DFT results

crystal & system & method & remark & result \\
\hline
surface of dried amorphous SiO$_{2}$, with exposed Si atoms under strain and 1.4 free OH per square nanometre & C atom (bonded to 3 H and C) of intact adsorbed Si(nPr)(OMe)3, 0.69 nm⁻² coverage & HSE06 ΔSCF on r2SCAN+rVV10 geometries & not checked against measurements; one small patch, and a learned potential made the glass; the surface is metastable, as it has a lower form & core-level C 1s binding-energy shift (relative to C bonded to 3 H and C in gaseous Si(nPr)(OMe)3) 0.60 eV \\
bare Ru(0001) surface & C atom (in CH3; bonded to 3 H, and to 3 Ru of the surface) of reacted ZnMe2 (split into CH3Zn (on Ru) and CH3 (on Ru)), 0.99 nm⁻² coverage & PBEsol ΔSCF on r2SCAN+rVV10 geometries & not checked against measurements; other products may be lower & core-level C 1s binding-energy shift (relative to C bonded to 3 H and Zn in gaseous ZnMe2, after adding the adsorbate-free surface's work function) -0.30 eV \\
non-crystalline Al$_{2}$O$_{3}$ carrying 7.2 OH per nm² of surface & C atom (in C12H31N4W; bonded to 3 H and C; one of 6 alike) of reacted W(NtBu)2(NMe2)2 (turned into C12H31N4W (with H from the slab, on O)), 0.45 nm⁻² coverage & HSE06 ΔSCF on r2SCAN+rVV10 geometries & not checked against measurements; one small patch, and a learned potential made the glass; the surface is metastable, as it has a lower form; other products may be lower & core-level C 1s binding-energy shift (relative to C bonded to 3 H and C in gaseous W(NtBu)2(NMe2)2) 0.39 eV \\
clean (010)-oriented NiSi surface (Pnma convention, b shorter than a and c) & C atom (bonded to O and Mo, and to Si and Ni of the surface) of intact adsorbed Mo(CO)6, 0.89 nm⁻² coverage & PBEsol ΔSCF on r2SCAN+rVV10 geometries & not checked against measurements; the thin slab distorts; the surface is metastable, as it has a lower form; at best metastable, as a reacted form is lower; a bond of the surface opens & C 1s core-level shift (work function of the adsorbate-free surface added) with respect to C bound to O and Mo in gaseous molybdenum hexacarbonyl -4.33 eV \\
bare Ir(111) & C atom (in CH3; bonded to 3 H, and to Ir of the surface) of reacted AlHMe2 (split into CH3Al (on Ir), H (on Ir) and CH3 (on Ir)), coverage 0.98 per nm² & RPBE ΔSCF on r2SCAN+rVV10 geometries & not checked against measurements; other products may be lower & core-level C 1s binding-energy shift (relative to C bonded to 3 H and Al in gaseous AlHMe2, after adding the adsorbate-free surface's work function) -1.49 eV \\
bare Cu(111) & C atom (in C5MoO5; bonded to O and Mo; one of 3 alike) of the adsorbed product of the step Mo(CO)6 → Mo(CO)5* + CO*, coverage 1.14 per nm² & r2SCAN ΔSCF on r2SCAN+rVV10 geometries & not checked against measurements; the product may have lower forms & C 1s core-level shift (work function of the adsorbate-free surface added) with respect to C bound to O and Mo in gaseous molybdenum hexacarbonyl -2.52 eV; initial-state part of the C 1s shift (relative to C bonded to O and Mo in gaseous hexacarbonylmolybdenum, after adding the adsorbate-free surface's work function) 0.00 eV; final-state (screening) part of the C 1s shift (relative to C bonded to O and Mo in gaseous hexacarbonylmolybdenum, after adding the adsorbate-free surface's work function) -2.52 eV \\
bare Mo(110) surface & C atom (bonded to H and 2 N, and to Mo of the surface) of intact adsorbed imidazole, 0.89 nm⁻² coverage & RPBE ΔSCF on r2SCAN+rVV10 geometries & not checked against measurements & core-level C 1s binding-energy shift (relative to C bonded to H and 2 N in gaseous imidazole, after adding the adsorbate-free surface's work function) -2.14 eV \\
β-Si3N4(0001) with 6.0 NH2 and 6.0 NH per nm² & C atom (in C3H12HfN3; bonded to 3 H and C) of the adsorbed product of the step N-Hf(NH2)(NEtMe)2* + NH3 → N-Hf(NH2)2(NEtMe)* + HNEtMe (earlier: Hf(NEtMe)4 binds at N-H and loses NEtMe as HNEtMe, then NH3 replaces the grafted group's NEtMe with NH2, releasing HNEtMe), coverage 0.67 per nm² & HSE06 ΔSCF on r2SCAN+rVV10 geometries & not checked against measurements; the product may have lower forms & C 1s BE shift referenced to C attached to 3 H and one C in TEMAHf vapor -1.62 eV \\
hydroxylated monoclinic HfO$_{2}$ (-111) facet with 2.3 terminal OH and 2.3 μ-OH groups per nm² & C atom (in C4H10Al; bonded to 2 H, C and Al; C-C 1.54 Å, C-Al 1.97 Å) of the adsorbed product of the step O-H* + AlEt3 → O-AlEt2* + C2H6, 0.76 nm⁻² coverage & r2SCAN ΔSCF on r2SCAN+rVV10 geometries & not checked against measurements; the product may have lower forms & C 1s chemical shift referenced to C attached to 2 H, C and Al in triethylaluminum (TEA) vapor -1.07 eV; initial-state part of the C 1s shift (relative to C bonded to 2 H, C and Al in gaseous AlEt3) -0.23 eV; final-state (screening) part of the C 1s shift (relative to C bonded to 2 H, C and Al in gaseous AlEt3) -0.84 eV \\
clean (110) surface of RuAl & C atom (bonded to H, C and N, and to Ru of the surface) of intact adsorbed pyridine, 1.00 nm⁻² coverage & RPBE ΔSCF on r2SCAN+rVV10 geometries & not checked against measurements & core-level C 1s binding-energy shift (relative to C bonded to H, N and C in gaseous pyridine, after adding the adsorbate-free surface's work function) -1.70 eV \\
bare Si(100), with buckled dimers (p(2×2)) & C atom (bonded to 3 H and In; one of 3 alike) of intact adsorbed InMe3, coverage 0.85 per nm² & HSE06 ΔSCF on r2SCAN+rVV10 geometries & not checked against measurements; at best metastable, as a reacted form is lower & ΔE$_{B}$(C 1s) relative to gas-phase TMIn (C bound to 3 H and In) -2.13 eV \\
bare amorphous InGaZnO$_{4}$ substrate & C atom (in C6H15O3Si; bonded to 2 H, O and C; one of 3 alike) of reacted Si(OEt)4 (split into C6H15O3Si (on O and Zn) and C2H5O (on Zn)), 0.86 nm⁻² coverage & r2SCAN ΔSCF on r2SCAN+rVV10 geometries & not checked against measurements; one small patch, and a learned potential made the glass; other products may be lower & core-level C 1s binding-energy shift (relative to C bonded to 2 H, O and C in gaseous Si(OEt)4) 0.54 eV; initial-state part of the C 1s shift (relative to C bonded to 2 H, O and C in gaseous Si(OEt)4) 1.43 eV; final-state (screening) part of the C 1s shift (relative to C bonded to 2 H, O and C in gaseous Si(OEt)4) -0.89 eV \\
bare W(110) surface & C atom (bonded to 3 H and O; one of 4 alike) of intact adsorbed Hf(OMe)4, 0.88 nm⁻² coverage & PBEsol ΔSCF on r2SCAN+rVV10 geometries & not checked against measurements & core-level C 1s binding-energy shift (relative to C bonded to 3 H and O in gaseous Hf(OMe)4, after adding the adsorbate-free surface's work function) -1.02 eV \\
cubic diamond (C) & carbon-hydrogen pair ($\mathrm{C_{i}}$–$\mathrm{H_{i}}$), charge +1, atom: C with 1 H at 1.01 Å and 3 C at 1.30 to 1.45 Å, part of the defect & HSE06 ΔSCF on r2SCAN geometries & such values missed their lab check; it made C-H's shift too negative & C 1s core-level binding energy shift from the defect-free crystal -0.78 eV \\
clean (100) surface of TiN & C atom (bonded to H and 2 C, and to Ti of the surface; C-C 1.48 Å, C-surface Ti 2.26 Å) of intact adsorbed pyridine, 0.86 nm⁻² coverage & PBEsol ΔSCF on r2SCAN+rVV10 geometries & not checked against measurements & core-level C 1s binding-energy shift (relative to C bonded to H and 2 C in gaseous pyridine, 1.39 and 1.39 Å from its heavy neighbours, after adding the adsorbate-free surface's work function) -4.26 eV \\